Computed values

| compound | space group | system | method | remark | total magnetic moment per cell [μB] | maximum local spin moment [μB] |
|---|---|---|---|---|---|---|
| trigonal Mo2Se3Te | P3m1, #156 | Bi dopant on a Mo site (next to 6 Se), 1 in 8 | LDA | doubtful | 0.231 | 0.050 |
| rhombohedral K5CuSb2 | R-3m, #166 | Pb dopant on a Cu site, under +1.2% of biaxial strain in the (0001) plane (on the ordered crystal's own axes), 14.3% Pb | PBEsol | - | 1 | 0.139 |
| monoclinic Ge3Si3N8 | Pm, #6 | neutral vacant Ge site (site 2 of 3), 28-atom cell | LDA | doubtful: the moment doesn't fit the electron count, so bands are partly filled on this k-mesh | 2.978 | 0.588 |
| triclinic Na2Mn3O7 | P-1, #2 | H dopant on an O site (site 5 of 7), 1 in 14 | PBE+rVV10L | - | 19 | 3.291 |
| trigonal MgZn5S3Se3 | P3m1, #156 | neutral vacant Zn site (site 4 of 5), 36-atom cell | PBEsol | doubtful: the moment doesn't fit the electron count, so bands are partly filled on this k-mesh | 0.585 | 0.076 |
| cubic CsRb3H4 | Pm-3m, #221 | neutral vacant Rb site, 32-atom cell | PBE | doubtful: the moment doesn't fit the electron count, so bands are partly filled on this k-mesh | 0.872 | 0.083 |
| anhydrite II (calcium sulfate) | - | neutral vacant Ca site, 48-atom cell | PBEsol | - | 1.999 | 0.108 |
| rhombohedral LaSc2RuO6 | R3, #146 | Al dopant on a Ru site, 1 in 4 | PBEsol | - | 3 | 0.582 |
| MoSSe | - | As dopant on a S site in a sheet, 25% As | PW91 | doubtful | 0.386 | 0.067 |
| beta-silicon nitride | - | C dopant on a N site (site 1 of 2), 1 in 16 | PBEsol | - | 1 | 0.373 |
| Ge2PBr | - | Se dopant on a Br site in a sheet, 1 in 8 | PBE | doubtful | 0.320 | 0.027 |
| tetragonal CsAgO | I4/mmm, #139 | Pb dopant on an Ag site, 25% Pb | r²SCAN | - | 1 | 0.372 |